Simulation summary

r2SCAN+rVV10 run on amorphous SiO2 with 4.1 OH per 100 Å² of surface, reaction [C2H3O2]* + Mo(C6H6)2 → [C2H3O2]Mo(C6H6)* + C6H6 at a full inhibitor layer of acetic acid (bound by AcOH + OH* → C2H3O2* + H2O; 3.4 per nm²), supercell area of 1.45 nm² (remark: not checked against measurements; a structure isn't fully relaxed; one patch of a glass that a learned potential made; the slab has a lower form) finished: ΔE_rxn (separated reactants → separated products) = 1.34 eV
r2SCAN run on V_O filled by one H in low-density amorphous InGaZnO4 (mass density 5.53 g/cm³), H bound to Ga/In at 1.65/2.27 Å, q = +1, no O closer to H than the one at 2.57 Å (remark: a learned potential made the glass; this method's wavenumbers just missed their lab check) finished: frequency of the highest harmonic H mode = 1565 cm⁻¹, Bader atomic charge of H = -0.45 e